Calculated properties

Compound & Symmetry & Case & Theory & Calculated VBM–CBM gap [eV] & experimental value \\
\hline
ordered Rb$_{1.5}$K$_{0.5}$ZnPb & Pm & -1.5% biaxial strain parallel to (001) & CAM-B3LYP & 2.53 & - \\
BiY$_2$Se & Fd$\bar{3}$m & - & GGA-PBEsol & 0.00 & - \\
ordered Cd$_{0.25}$Zn$_{0.75}$Se$_{0.75}$Te$_{0.25}$ & Ima2 & - & LDA & 0.44 & - \\
W6TaHfS12Se4 & Imm2, no. 44 & pressurized to 1 GPa & GFN1-xTB (tight binding) & 0.00 & - \\
WTi$_5$ & Amm2 & - & HSE06 & 0.00 & - \\
AgNaIn2Se4 & I-42m & - & evGW@r2SCAN & 1.57 & - \\
Y6ScGaN8 & P2/m & - & SOGGA11-X & 3.02 & - \\
Al$_2$Te$_3$ & Imm2 & - & CAM-B3LYP & 4.25 & Al2Te3 (phase not stated): band gap = 2.5 eV \\